| compound | symmetry | functional | remark | result |
|---|---|---|---|---|
| Sc3Te2S2 | C2/m | PET-OMat-S (machine-learned potential) | - | Voigt–Reuss–Hill shear modulus 32.41 GPa; Hill Young's modulus EH 81.29 GPa; Voigt-Reuss-Hill Poisson ratio ν_VRH 0.254; longitudinal acoustic velocity (polycrystalline average) 4.665 km/s; transverse wave speed cT in a polycrystalline solid 2.679 km/s; elastic Debye temperature θD 307.7 K |
| tetragonal NbZr₂CN₂ | I4mm, tetragonal | PET-OMAD-S (machine-learned potential) | - | Voigt–Reuss–Hill shear modulus 146.1 GPa; Hill Young's modulus EH 366.2 GPa; elastic stiffness constant C11 429.6 GPa; elastic stiffness constant C12 212.8 GPa; elastic stiffness constant C13 106.6 GPa; elastic stiffness constant C33 512.7 GPa |
| tetragonal Al₂CS | P4̄m2, tetragonal | MACE-MPA-0 (machine-learned potential) | - | Voigt–Reuss–Hill shear modulus 58.63 GPa; Hill Young's modulus EH 150.4 GPa; elastic stiffness constant C11 252.0 GPa; elastic stiffness constant C12 51.19 GPa; elastic stiffness constant C13 77.90 GPa; elastic stiffness constant C33 144.7 GPa |
| In5N2P2As | R3m | MACE-MPA-0 (machine-learned potential) | - | Voigt–Reuss–Hill shear modulus 25.96 GPa; Hill Young's modulus EH 69.24 GPa; elastic stiffness constant C11 110.5 GPa; elastic stiffness constant C12 48.77 GPa; elastic stiffness constant C13 46.63 GPa; elastic stiffness constant C33 120.0 GPa |
| RbBa2TlI6 | R3 | DFT (PBEsol) | - | Voigt–Reuss–Hill shear modulus 2.67 GPa; Hill Young's modulus EH 7.49 GPa; elastic stiffness constant C11 18.93 GPa; elastic stiffness constant C12 13.97 GPa; elastic stiffness constant C13 10.87 GPa |
| rhombohedral cesium silver iodide (Cs₂AgI) | R3m, rhombohedral | MACE-MPA-0 (machine-learned potential) | - | Voigt–Reuss–Hill shear modulus 3.37 GPa; Hill Young's modulus EH 8.71 GPa; elastic stiffness constant C11 9.33 GPa; elastic stiffness constant C12 4.01 GPa; elastic stiffness constant C13 5.83 GPa; elastic stiffness constant C33 15.58 GPa |
| SrGaB2S3O3 | P1 | SevenNet-0 (machine-learned potential) | doubtful: it relaxed to a cell whose proportions differ from the given one's by over 8% | Voigt–Reuss–Hill shear modulus 22.71 GPa; Hill Young's modulus EH 59.82 GPa; maximum zone-centre phonon frequency ω_max of the modelled cell 1311 1/cm; alloy formation enthalpy from the R3̄ parent compounds SrGaB₂O₆ and SrGaB₂S₆ -31.93 meV atom⁻¹; Voigt-Reuss-Hill Poisson ratio ν_VRH 0.317; longitudinal acoustic velocity (polycrystalline average) 5.021 km/s |
| alpha-MgSO₄ | - | DFT (PBEsol) | - | Voigt–Reuss–Hill shear modulus 52.08 GPa; Hill Young's modulus EH 126.3 GPa; maximum zone-centre phonon frequency ω_max of the modelled cell 1224 1/cm; Voigt-Reuss-Hill Poisson ratio ν_VRH 0.213; longitudinal acoustic velocity (polycrystalline average) 6.879 km/s; transverse wave speed cT in a polycrystalline solid 4.155 km/s |
| Ba4AsBr5 | Immm | DFT (PBEsol) | - | Voigt–Reuss–Hill shear modulus 11.40 GPa; Hill Young's modulus EH 29.27 GPa; Voigt-Reuss-Hill Poisson ratio ν_VRH 0.284; longitudinal acoustic velocity (polycrystalline average) 2.939 km/s; transverse wave speed cT in a polycrystalline solid 1.613 km/s; elastic Debye temperature θD 158.1 K |
| rhombohedral palladium mercury fluoride (PdHgF₆) | R3̄, rhombohedral | DFT (PBEsol) | - | Voigt–Reuss–Hill shear modulus 11.38 GPa; Hill Young's modulus EH 29.89 GPa; elastic stiffness constant C11 37.85 GPa; elastic stiffness constant C12 12.06 GPa; elastic stiffness constant C13 25.67 GPa |
| monoclinic Ga₂InB₂P₅ | Cm, monoclinic | MACE-MPA-0 (machine-learned potential) | - | Voigt–Reuss–Hill shear modulus 40.29 GPa; Hill Young's modulus EH 103.6 GPa; Voigt-Reuss-Hill Poisson ratio ν_VRH 0.286; Vickers hardness HV from an empirical formula 6.084 GPa; longitudinal acoustic velocity (polycrystalline average) 5.753 km/s; transverse wave speed cT in a polycrystalline solid 3.150 km/s |
| tetragonal NaRb₂TeF | P4/mmm, tetragonal | SevenNet-l3i5 (machine-learned potential) | - | Voigt–Reuss–Hill shear modulus 9.85 GPa; Hill Young's modulus EH 25.72 GPa; elastic stiffness constant C11 41.21 GPa; elastic stiffness constant C12 7.38 GPa; elastic stiffness constant C13 17.58 GPa; elastic stiffness constant C33 31.20 GPa |
| monoclinic magnesium zinc oxide (Mg₃Zn₂O₅) | C2/m, monoclinic | DFT (PBEsol) | - | Voigt–Reuss–Hill shear modulus 98.34 GPa; Hill Young's modulus EH 246.9 GPa; Voigt-Reuss-Hill Poisson ratio ν_VRH 0.255; longitudinal acoustic velocity (polycrystalline average) 7.768 km/s; transverse wave speed cT in a polycrystalline solid 4.452 km/s |
| cubic Lu₃Zr intermetallic | Pm3̄m, cubic | MACE-MPA-0 (machine-learned potential) | - | Voigt–Reuss–Hill shear modulus 37.06 GPa; Hill Young's modulus EH 93.10 GPa; elastic stiffness constant C11 94.96 GPa; elastic stiffness constant C12 47.88 GPa; elastic stiffness constant C44 50.25 GPa; Voigt-Reuss-Hill Poisson ratio ν_VRH 0.256 |
| Mg3ZnSeTe3 | Pm | MACE-MPA-0 (machine-learned potential) | - | Voigt–Reuss–Hill shear modulus 15.09 GPa; Hill Young's modulus EH 40.26 GPa; Voigt-Reuss-Hill Poisson ratio ν_VRH 0.334; longitudinal acoustic velocity (polycrystalline average) 3.908 km/s; transverse wave speed cT in a polycrystalline solid 1.952 km/s; elastic Debye temperature θD 206.6 K |
| monoclinic tin manganese telluride (Sn₂MnTe₄) | C2/m, monoclinic | MACE-MPA-0 (machine-learned potential) | - | Voigt–Reuss–Hill shear modulus 9.90 GPa; Hill Young's modulus EH 26.77 GPa; Voigt-Reuss-Hill Poisson ratio ν_VRH 0.352; longitudinal acoustic velocity (polycrystalline average) 2.654 km/s; transverse wave speed cT in a polycrystalline solid 1.268 km/s; elastic Debye temperature θD 135.2 K |
| rhombohedral Pd₂NiIn₄ intermetallic | R3̄m, rhombohedral | MACE-MPA-0 (machine-learned potential) | - | Voigt–Reuss–Hill shear modulus 15.79 GPa; Hill Young's modulus EH 44.06 GPa; elastic stiffness constant C11 80.83 GPa; elastic stiffness constant C12 64.30 GPa; elastic stiffness constant C13 61.23 GPa; elastic stiffness constant C33 94.51 GPa |
| monoclinic Sc₄Pd₃PtZn₂ intermetallic | Cm, monoclinic | MACE-MPA-0 (machine-learned potential) | - | Voigt–Reuss–Hill shear modulus 27.26 GPa; Hill Young's modulus EH 74.62 GPa; maximum zone-centre phonon frequency ω_max of the modelled cell 234.5 1/cm; alloy formation enthalpy from the Immm parent compounds Sc₂Pd₂Zn and Sc₂Pt₂Zn -5.18 meV atom⁻¹; Voigt-Reuss-Hill Poisson ratio ν_VRH 0.369; longitudinal acoustic velocity (polycrystalline average) 4.200 km/s |
| triclinic ZnIn₃SbTe₄ | P1, triclinic | PET-OMat-S+D3(BJ) (machine-learned potential) | - | Voigt–Reuss–Hill shear modulus 16.14 GPa; Hill Young's modulus EH 40.68 GPa; Voigt-Reuss-Hill Poisson ratio ν_VRH 0.260; longitudinal acoustic velocity (polycrystalline average) 2.944 km/s; transverse wave speed cT in a polycrystalline solid 1.676 km/s; elastic Debye temperature θD 172.1 K |
| rhombohedral scandium gallium nitride (Sc₄GaN₅) | R3̄m, rhombohedral | DFT (PBEsol) | - | Voigt–Reuss–Hill shear modulus 133.7 GPa; Hill Young's modulus EH 332.4 GPa; elastic stiffness constant C11 424.8 GPa; elastic stiffness constant C12 124.8 GPa; elastic stiffness constant C13 100.9 GPa |
| orthorhombic MgSnPAs | I2₁2₁2₁, orthorhombic | PET-MAD-S 1.6 (machine-learned potential) | - | Voigt–Reuss–Hill shear modulus 23.90 GPa; Hill Young's modulus EH 62.59 GPa; Voigt-Reuss-Hill Poisson ratio ν_VRH 0.309; longitudinal acoustic velocity (polycrystalline average) 4.709 km/s; transverse wave speed cT in a polycrystalline solid 2.474 km/s; elastic Debye temperature θD 276.4 K |
| orthorhombic TiAu₅ intermetallic | Cmmm, orthorhombic | EAM (force field) | - | Voigt–Reuss–Hill shear modulus 25.50 GPa; Hill Young's modulus EH 72.42 GPa; Voigt-Reuss-Hill Poisson ratio ν_VRH 0.420; longitudinal acoustic velocity (polycrystalline average) 3.346 km/s; transverse wave speed cT in a polycrystalline solid 1.244 km/s; elastic Debye temperature θD 162.4 K |
| rhombohedral rubidium thallium selenide (RbTlSe) | R3m, rhombohedral | PET-OMAD-S (machine-learned potential) | - | Voigt–Reuss–Hill shear modulus 6.85 GPa; Hill Young's modulus EH 18.03 GPa; elastic stiffness constant C11 21.86 GPa; elastic stiffness constant C12 11.26 GPa; elastic stiffness constant C13 14.57 GPa; elastic stiffness constant C33 23.82 GPa |
| trigonal Sc₂H₂ClBr₃ | P3m1, trigonal | PET-MAD-S 1.6+D3(BJ) (machine-learned potential) | - | Voigt–Reuss–Hill shear modulus 22.96 GPa; Hill Young's modulus EH 56.95 GPa; elastic stiffness constant C11 131.1 GPa; elastic stiffness constant C12 33.97 GPa; elastic stiffness constant C13 6.70 GPa; elastic stiffness constant C33 38.43 GPa |
| tetragonal Ta₅Rh₂ intermetallic | I4/mmm, tetragonal | SevenNet-0 (machine-learned potential) | - | Voigt–Reuss–Hill shear modulus 24.00 GPa; Hill Young's modulus EH 69.37 GPa; elastic stiffness constant C11 227.6 GPa; elastic stiffness constant C12 209.1 GPa; elastic stiffness constant C13 193.9 GPa; elastic stiffness constant C33 238.6 GPa |
| tetragonal potassium copper chloride (KCuCl₂) | I4̄2d, tetragonal | PET-MAD-S 1.6+D3(BJ) (machine-learned potential) | doubtful: it relaxed to a cell whose proportions differ from the given one's by over 8% | Voigt–Reuss–Hill shear modulus 11.15 GPa; Hill Young's modulus EH 29.65 GPa; elastic stiffness constant C11 60.85 GPa; elastic stiffness constant C12 32.45 GPa; elastic stiffness constant C13 18.81 GPa; elastic stiffness constant C33 28.29 GPa |
| orthorhombic ScInSnAl intermetallic | Pmmm, orthorhombic | PET-MAD-S 1.6 (machine-learned potential) | - | Voigt–Reuss–Hill shear modulus 27.27 GPa; Hill Young's modulus EH 72.37 GPa; Voigt-Reuss-Hill Poisson ratio ν_VRH 0.327; longitudinal acoustic velocity (polycrystalline average) 4.187 km/s; transverse wave speed cT in a polycrystalline solid 2.123 km/s; elastic Debye temperature θD 257.0 K |
| trigonal cadmium mercury telluride (Cd₅HgTe₆) | P31m, trigonal | Stillinger-Weber (force field) | - | Voigt–Reuss–Hill shear modulus 18.95 GPa; Hill Young's modulus EH 49.51 GPa; maximum zone-centre phonon frequency ω_max of the modelled cell 201.3 1/cm; alloy formation enthalpy from the P63mc parent compounds CdTe and HgTe 0.009 meV atom⁻¹; Voigt-Reuss-Hill Poisson ratio ν_VRH 0.306; longitudinal acoustic velocity (polycrystalline average) 3.300 km/s |
| Cu2CdSiS4 | I-42m | DFT (r2SCAN) | - | Voigt–Reuss–Hill shear modulus 31.55 GPa; Hill Young's modulus EH 83.86 GPa; elastic stiffness constant C11 112.9 GPa; elastic stiffness constant C12 72.95 GPa; elastic stiffness constant C13 66.89 GPa |
| cubic Hg₄Te₃Se | P4̄3m, cubic | Stillinger-Weber (force field) | - | Voigt–Reuss–Hill shear modulus 15.23 GPa; Hill Young's modulus EH 41.01 GPa; maximum zone-centre phonon frequency ω_max of the modelled cell 198.0 1/cm; alloy formation enthalpy from the F4̄3m parent compounds HgTe and HgSe 5.745 meV atom⁻¹; Voigt-Reuss-Hill Poisson ratio ν_VRH 0.346; longitudinal acoustic velocity (polycrystalline average) 2.820 km/s |
| monoclinic YSc₂In₃TeS₅ | Cm, monoclinic | MACE-MPA-0 (machine-learned potential) | - | Voigt–Reuss–Hill shear modulus 10.81 GPa; Hill Young's modulus EH 24.90 GPa; maximum zone-centre phonon frequency ω_max of the modelled cell 310.5 1/cm; Voigt-Reuss-Hill Poisson ratio ν_VRH 0.152; longitudinal acoustic velocity (polycrystalline average) 2.511 km/s; transverse wave speed cT in a polycrystalline solid 1.609 km/s |
| tetragonal SrMg₆Ga₂ intermetallic | P4/mmm, tetragonal | PET-OMat-S (machine-learned potential) | - | Voigt–Reuss–Hill shear modulus 21.06 GPa; Hill Young's modulus EH 53.16 GPa; elastic stiffness constant C11 63.42 GPa; elastic stiffness constant C12 20.98 GPa; elastic stiffness constant C13 29.58 GPa; elastic stiffness constant C33 48.90 GPa |